Calculated properties

According to r2SCAN meta-GGA, interstitial H near the interface of Al2O3 on As-terminated In0.5Ga0.5As(001) (1.2 Å into the In0.5Ga0.5As from interface 2, the lower As-terminated (001) face of In0.5Ga0.5As against Al2O3, bonded to 1 As at charge +1, bonded to 1 As at charge -1) (remark: one site in one model; includes a wider rearrangement of the stack; the same calculation in HSE06 missed its lab check) has an effective correlation energy U for defect charge q = 0 of -2.90 eV. According to r2SCAN meta-GGA, an In atom (bonded to 5 O; to 4 O without the defect; 3.86 Å from the defect) at interstitial H (charge -1; as H on metal; nearest metals In at 1.8 Å, In at 2.3 Å, Zn at 2.4 Å, Zn at 3.0 Å and Zn at 3.1 Å) in amorphous mixed oxide of indium, gallium and zinc in the atomic proportions 2:1:1 (remark: not checked against measurements; a learned potential made the glass; usually not the lowest form at this charge; without the cell's charged background, about 0.2 eV higher per unit of positive charge; with the core hole its sign may differ) has an In 1s binding energy shift in the initial-state approximation, relative to the In mean in the pristine film of 0.22 eV and a defect-induced initial-state shift in the In 1s binding energy of the same atom of -0.51 eV. At the r2SCAN+rVV10 level, polar orthorhombic ZrO2 (space group 29) with cation-site Zn at 3.12% and compensating O vacancies on 1.56% of the O sublattice (zero stress, one Zr31ZnO63 SQS supercell, coherent switching, oxygen moving across the cation planes, Pbcm pathway) shows an average volume per cation in the transition-state structure of 33.14 Å^3 and a calculated bandgap energy (at the transition state) of 3.6 eV. At the r2SCAN meta-GGA level, C_Ge–H_i in diamond-cubic germanium in Fd-3m (N↑ − N↓ equivalent to 1 μB at q = 0 and 0 μB at q = -1, higher-lying local minimum at q = 0) (remark: it has rearranged away from the named sites; one charge would lose its carrier to a band; depends on the cell's size) shows an offset ΔQ of the potential energy curve minima for charge states 0 and -1 of 3.17 amu^½ Å and a largest single-atom relaxation between charge states 0 and -1 of 0.29 Å. At the CCSD(T)//ωB97X-D3(BJ) level, gaseous BMe2(iPr) (name: isopropyldimethylborane) shows a vertical ionization energy of 10.10 eV and an adiabatic ionisation energy of 9.04 eV. According to ωB97M-V/SMD//B3LYP-D4, the Ge–H bond-breaking reaction between HF and the GeH(GeH3)2–H cluster model of Ge in water (1 further explicit water, etchant at 1 mol/L, direct path with no adduct) (remark: this method missed its lab check; the change with temperature is unreliable; ωB97M-V's barriers for Ge and SiGe are far above those from measured etch rates) has a ΔG‡(80 °C, largest rise from reactants or any earlier minimum) of 167.1 kJ/mol and a log₁₀(k_TST/s⁻¹) per bond (80 °C, [etchant] = 1 M) of -11.8. At the BEEF-vdW on rev-vdW-DF2 geometries level, an ordered monolayer of the alkyne C20H38 (R-C≡CH → RCC* + ½ H2, R = octadecyl) on clean Mo(110) (remark: this kind of calculation missed its lab check) shows a most stable coverage by energy per molecule (among 3.58, 4.09 and 4.77) of 3.58 molecules/nm². At the HSE06 on r2SCAN geometries level, an O atom (bonded to 2 In and 1 Ga; 2.93 Å from the defect) at an O vacancy (charge 0; the missing O was bonded to 3 In and 1 Ga; nearest metals Ga at 1.5 Å, In at 1.8 Å, In at 2.3 Å, In at 2.8 Å and In at 3.8 Å) in amorphous mixed oxide of indium, gallium and zinc in the atomic proportions 4:1:1 (remark: such values missed their lab check; a learned potential made the glass) shows a ¹⁷O quadrupolar coupling constant C_Q of 5.52 MHz.